Computed values

HSE06-D3//r2SCAN+rVV10 run on SiBr₄ adsorbed on the clean, buckled-dimer Si(100)-p(2×2) surface, coverage 0.85 per nm², reacted: split into SiBr3 (on Si) and Br (on Si), 1 Br-Si bond opened (remark: the same calculation in r2SCAN+rVV10 missed its lab check; other products may be lower) finished: reactive adsorption energy E_ads vs. gas-phase adsorbate (more negative = stronger binding) = -3.23 eV
r2SCAN+rVV10 run on SiCl₄ on OCH₃-functionalized α-cristobalite SiO₂(101) (4.9 OCH₃ per nm²), coverage 0.61 per nm², reacted: split into SiCl3 (on O) and CH3Cl (with CH3 from the surface, unbound), 1 Si-Cl bond opened (remark: not checked against measurements; other products may be lower) finished: reactive adsorption energy E_ads vs. gas-phase adsorbate (more negative = stronger binding) = -1.21 eV